DFT results

crystal; case; functional; remark; X-ray absorption cross-section σ at O K-edge peak 1 of 3 [Mb]; O K-edge absorption cross section at the 2nd of 3 peaks [Mb]; O K-edge XAS peak height (absolute cross section, 3rd of 3 peaks) [Mb]
a-InGaZnO4 obtained at a quenching rate of 270 K ps⁻¹; "O atom (neighbours Ga at 1.86 Å (which has 4 O), Zn at 2.05 Å (4 O), In at 2.18 Å (6 O), In at 2.36 Å (6 O); 2.58 Å from the defect) at an O vacancy (charge 0; the missing O was bonded to 1 In, 2 Ga and 1 Zn; nearest metals In at 1.2 Å, Ga at 1.7 Å, Ga at 2.3 Å, Zn at 2.6 Å and In at 3.6 Å), spectrum broadened by 1 eV, photon energies calibrated using the experimental ZnO peak"; r2SCAN with a full core hole; "not checked against measurements; a learned potential made the glass"; 1.39; 0.78; 0.72